Simulation summary

With DFT (LDA), we obtain for Mn3Al2B2 [Cmmm] (spins alternating (001) planes) (remark: doubtful: it includes the strain energy of another functional's geometry) an energy relative to the ferromagnetic start of 8.96 meV per Mn atom.
With DFT (LDA), we obtain for MnGeSe4 [C2/m] (spins alternating (001) planes) (remark: doubtful: it includes the strain energy of another functional's geometry) an energy relative to the ferromagnetic start of 45.35 meV per Mn atom.